{"compound": "Bi2FeF8", "space_group": "C2/m, #12", "system": "Bi_i[0], pure-element reservoirs, 33-atom supercell", "method": "hybrid DFT (HSE06)", "remark": "doubtful: it includes the strain energy of another functional's geometry", "formation energy [eV]": 3.96}
{"compound": "Ga5N3P2", "space_group": "R3m, #160", "system": "V_Ga[0] (site 2 of 5), pure-element reservoirs, 30-atom supercell", "method": "PET-OMAD-S (machine-learned potential)", "formation energy [eV]": 5.13}
{"compound": "CoBaKH6", "space_group": "F-43m, #216", "system": "H_i[0], pure-element reservoirs, 36-atom supercell", "method": "r2SCAN+rVV10", "formation energy [eV]": 1.37}
{"compound": "Ga3Cu8Ca3", "space_group": "P-1, #2", "system": "Cu_Ga[0] (4-fold site), pure-element reservoirs, 28-atom supercell", "method": "PET-OMat-S (machine-learned potential)", "formation energy [eV]": 0.63}
{"compound": "BaLaNO", "space_group": "R3m", "system": "neutral Ba-on-La antisite, 28-atom cell, from the pure elements", "method": "DFT (r2SCAN)", "formation energy [eV]": 3.00}
{"compound": "AlIn2AsSb2", "space_group": "I-4m2, #119", "system": "Al_i[0], pure-element reservoirs, 30-atom supercell", "method": "DFT (PBEsol)", "formation energy [eV]": 1.79}
{"compound": "Mo3VS5Se3", "space_group": "P3m1", "system": "neutral Se interstitial, 36-atom cell, from the pure elements", "method": "DFT (r2SCAN)", "remark": "doubtful: it includes the strain energy of another functional's geometry", "formation energy [eV]": 2.21}
{"compound": "Y2Pt2In3", "space_group": "C2/m", "system": "neutral Y vacancy, 28-atom cell, from the pure elements", "method": "DFT (r2SCAN)", "formation energy [eV]": 3.11}
{"compound": "Al4MgLi3", "space_group": "P-4m2, #115", "system": "Al_Li[0] (next to 8 Al, 2 Li and 2 Mg), pure-element reservoirs, 32-atom supercell", "method": "r2SCAN+D3(BJ)", "remark": "doubtful: it includes the strain energy of another functional's geometry", "formation energy [eV]": 1.00}
{"compound": "VNbTa2O10", "space_group": "Amm2, #38", "system": "v_O[0] (site 4 of 6), pure-element reservoirs, 28-atom supercell", "method": "r2SCAN+D3(BJ)-ATM", "formation energy [eV]": 4.86}
{"compound": "Bi2Pd6Sr3Sb", "space_group": "P-3m1, #164", "system": "V_Pd[0], pure-element reservoirs, 36-atom supercell", "method": "DFT (r2SCAN)", "formation energy [eV]": 0.78}
{"compound": "Pt2TiHfSe8", "space_group": "P2/m, #10", "system": "V_Se[0] (site 2 of 4), pure-element reservoirs, 24-atom supercell", "method": "MS-B86bl", "remark": "doubtful: it includes the strain energy of another functional's geometry", "formation energy [eV]": 1.75}
{"compound": "Pd3YSe4", "space_group": "Pm-3n, #223", "system": "V_Se[0], pure-element reservoirs, 32-atom supercell", "method": "DFT (r2SCAN)", "formation energy [eV]": 2.53}
{"compound": "Pb3SSeTe", "space_group": "P3m1, #156", "system": "V_Te[0] (site 2 of 2), pure-element reservoirs, 36-atom supercell", "method": "DFT (r2SCAN)", "formation energy [eV]": 2.13}
{"compound": "SnNiIn", "space_group": "F-43m, #216", "system": "In_Ni[0], pure-element reservoirs, 24-atom supercell", "method": "DFT (r2SCAN)", "formation energy [eV]": 1.88}
{"compound": "Mo15W", "space_group": "Cmmm, #65", "system": "H_i[0], 32-site supercell, μ_W at the W-rich limit", "method": "r2SCAN+SOC", "remark": "doubtful: it includes the strain energy of another functional's geometry", "formation energy [eV]": 0.63}
{"compound": "Cu7Ni2", "space_group": "P-31m, #162", "system": "Ni_Cu[0] (next to 6 Cu and 6 Ni), 27-site supercell, μ_Ni at the Ni-rich limit", "method": "hybrid DFT (HSE06)", "remark": "doubtful: it includes the strain energy of another functional's geometry", "formation energy [eV]": 0.29}
{"compound": "Zn5Hg2Se2Te5", "space_group": "P1, #1", "system": "V_Se[0] (next to 1 Hg and 3 Zn), pure-element reservoirs, 28-atom supercell", "method": "PET-OMat-S (machine-learned potential)", "remark": "doubtful: a label or description may not fit the structure that was computed", "formation energy [eV]": 1.57}
{"compound": "In4GaAl2As7", "space_group": "P1", "system": "neutral Al vacancy (site 1 of 2), 28-atom cell, from the pure elements", "method": "mBEEF", "remark": "doubtful: it includes the strain energy of another functional's geometry", "formation energy [eV]": 4.41}
{"compound": "GaZn3Cu4La2", "space_group": "P-4m2, #115", "system": "V_Zn[0] (4-fold site), pure-element reservoirs, 30-atom supercell", "method": "r2SCAN+SOC", "remark": "doubtful: it includes the strain energy of another functional's geometry", "formation energy [eV]": 1.05}
{"compound": "GaCu3Pd4", "space_group": "I4/mmm, #139", "system": "C_i[0], pure-element reservoirs, 32-atom supercell", "method": "rev-vdW-DF2", "remark": "doubtful: it includes the strain energy of another functional's geometry", "formation energy [eV]": 3.28}
{"compound": "Al3InAs3Sb", "space_group": "Amm2, #38", "system": "In_Sb[0], pure-element reservoirs, 32-atom supercell", "method": "PET-OMat-S (machine-learned potential)", "formation energy [eV]": 2.09}
{"compound": "Co3Mo4", "space_group": "Cmmm, #65", "system": "C_i[0], 28-site supercell, μ_Co at the Co-rich limit", "method": "DFT (r2SCAN)", "formation energy [eV]": 0.93}
{"compound": "Sn2GeS3Se3", "space_group": "P3m1, #156", "system": "Sn_i[0], pure-element reservoirs, 36-atom supercell", "method": "MS-PBEl", "remark": "doubtful: it includes the strain energy of another functional's geometry", "formation energy [eV]": 0.27}